- α-cristobalite SiO2(101) slab with single (Q3) silanols at a coverage of 4.9 nm⁻², surface O atom (bonded to H and Si, and to Hf of the adsorbate; level with the adsorbate-free surface's top heavy atom) beside the adsorbed product of the step O-H* + Hf(OMe)4 → O-Hf(OMe)3* + MeOH, coverage 0.61 × 10¹⁴ cm⁻²: HSE06 ΔSCF on r2SCAN+rVV10 geometries (remark: its lab check passed, but had no case like this; the product may have lower forms) O 1s BE (vs. E_vac of the adsorbate-free surface, one-point calibration to experiment) 539.52 eV, O 1s chemical shift referenced to the substrate's own O 1s line 1.57 eV